Computed values

ScBiS₃ in R3c, No. 161, ε_[1-100] = +1.6%, uniaxial; PET-OMAD-S (machine-learned potential); cell volume per atom 23.5 Å³/atom
Ti₃SO₅ in P31m, No. 157; rVV10; formation enthalpy -2.78 eV/atom